Simulation summary

clean Ru(0001), reaction [C5H6O2]H* + Ru(acac)2(CO)2 → [C5H6O2]Ru(acac)(CO)2* + Hacac (Ru(acac)2(CO)2 = bis(acetylacetonato)dicarbonylruthenium) at a full inhibitor layer of acetylacetone (enol) (bound by Hacac → C5H7O2* + ½ H2; 2.5 per nm²), cell footprint 1.57 nm² / r2SCAN+rVV10 (remark: an unconfirmed saddle) / shorter of the two reacting H-O distances at the TS: 0.97 angstrom / longer of the two H-O distances involved in the reaction at the transition state: 2.31 angstrom / transition-state Ru···O separation, minimum of 3 reacting pairs: 2.15 angstrom / maximum reacting Ru-O separation at the transition state among 3: 2.71 angstrom
a-HfO₂ slab with 6.7 surface OH per nm², reaction O-H* + HfCp(OMe)3 → O-Hf(C5H5)(OMe)2* + MeOH (HfCp(OMe)3 = (cyclopentadienyl)trimethoxohafnium) at a full inhibitor layer of acetic acid (bound by AcOH + OH* → C2H3O2* + H2O; 6.7 per nm²), less one molecule per cell,, cell footprint 1.19 nm² / r2SCAN+rVV10 (remark: a spectator ligand has slipped on or left its metal; an unconfirmed saddle; one patch of a glass that a learned potential made; other bonds change too) / shorter of the two reacting H-O distances at the TS: 1.15 angstrom / longer of the two H-O distances involved in the reaction at the transition state: 1.27 angstrom / shorter of the two reacting Hf-O distances at the TS: 2.13 angstrom / longer of the two Hf-O distances involved in the reaction at the transition state: 2.64 angstrom